First-principles data

1. LaMoO3 (Pnma, #62), (1 2 1)-oriented surface: r2SCAN meta-GGA surface energy 1.4 J/m2
2. arsenic pentafluoride (I4/m, #87), (1 2 1)-oriented surface: r²SCAN+rVV10 surface energy 0.1 J/m2
3. AgAs2P (I-42d), (001) surface: r²SCAN+rVV10 (remark: may be polar) surface energy 0.6 J/m2
4. BiTaCl8 (C2/c), (11-1) surface: r²SCAN+rVV10 surface energy 0.1 J/m2
5. TaOI2Br (Cm, #8), (0 0 1)-oriented surface: r²SCAN+rVV10 surface energy 0.1 J/m2
6. K5NaHg3PbSn2 (Amm2, #38), (0 1 1)-oriented surface: r²SCAN+rVV10 surface energy 0.4 J/m2
7. Sr2Ti2RuN5 (Immm, #71), (1 0 5)-oriented surface: r2SCAN meta-GGA surface energy 1.2 J/m2
8. FeWBr3Cl3 (Pmma, #51), (0 3 1)-oriented surface: r²SCAN+U+rVV10 (remark: perhaps lowered by a distortion) surface energy 0.1 J/m2